Calculated properties

Compound & Symmetry & System & Functional & Result \\
\hline
Cu2 S1 & - & film with its surfaces parallel to the (001) planes, about 8 Å thick, with silver in place of the outermost copper & PBEsol & average nearest-neighbour interatomic distance 2.290 Å; out-of-plane distance between the outermost atoms 7.166 Å; first-neighbor distance from a substitutional site to the film's host atoms 2.337 Å \\
Br4 Hf2 N4 Ti1 Zr1 & Fmm2, #42 & atomically thin sheet, 1L nanosheet & r2SCAN+D3(BJ) & average nearest-neighbour interatomic distance 2.269 Å; out-of-plane distance between the outermost atoms 5.805 Å; a 7.040 Å; unit-cell parameter b 8.095 Å \\